Computed values

We ran r²SCAN on the Σ13 (111) twist grain boundary in fcc Al and found that its d_min(Al-Al) is 2.65 angstrom.